Calculated properties

When interstitial H at the Σ3 (112)[1-10] symmetric tilt grain boundary in diamond-cubic Si (charge -1, one solute atom per 1.45 nm²) is calculated with DFT (PBEsol) (remark: not checked against measurements; no finite-size charge correction), the segregation energy from an interstitial site in bulk Si (negative if bound) (most stable site) is -0.47 eV.